PBEsol predicts that RhAuPb4 in I422 (+0.8% uniaxial strain along [110]) has an average lateral strain of -0.290 %. PBEsol gives aktashite (As4Cu6Hg3S12) (uniaxial [0001] strain of -1%) an average lateral strain of 0.283 %. PBEsol gives lithium vanadium oxide (LiVO2) in R-3m, no. 166 (uniaxial [0001] strain of -1%) an average lateral strain of 0.207 %. PBEsol gives Fe2PtNi intermetallic in P4mm, no. 99 (uniaxial [001] strain of +2%) an average lateral strain of -0.638 %. PBEsol gives B4 magnesia (uniaxial [1-100] strain of -1.6%) an average lateral strain of 0.691 %. PBEsol predicts that titanium niobium nitride (TiNbN2) in P4/mmm, no. 123 (uniaxial [001] strain of +0.8%) has an average lateral strain of -0.143 %. PBE predicts that Al3Ga3N5P in P3m1, no. 156 (uniaxial [1-100] strain of -0.5%) has an average lateral strain of 0.114 %. PBE predicts that In2Ga2Sb3P in R3m (+1.5% uniaxial strain along [11-20]) has an average lateral strain of -0.513 %. PBE+D3(BJ) predicts that MoS2Se2W in P3m1, no. 156 (uniaxial [11-20] strain of -1%) has an average lateral strain of 0.168 %. PBEsol predicts that As6Re4S3 in R3m, no. 160 (uniaxial [11-20] strain of -2%) has an average lateral strain of 0.502 %. PBE+D3(BJ) predicts that indium gallium telluride (InGa3Te4) in P3m1, no. 156 (uniaxial [1-100] strain of +1%) has an average lateral strain of -0.250 %. PBE+D3(BJ) gives 2H-tin(IV) sulfide (uniaxial [11-20] strain of -1%) an average lateral strain of 0.295 %. PBE predicts that Ni3IrGe2Si2 in I4mm (-1% uniaxial strain along [110]) has an average lateral strain of 0.481 %. PBEsol gives Sr2MnCoO6 in P4/mmm (-3% uniaxial strain along [110]) an average lateral strain of 0.912 %. PBEsol predicts that C5Nb2Si3 in R3m, no. 160 (uniaxial [0001] strain of +2%) has an average lateral strain of -0.422 %. PBEsol gives Cd4MgSe2Te3 in I-4m2, no. 119 (uniaxial [110] strain of +1.5%) an average lateral strain of -0.627 %.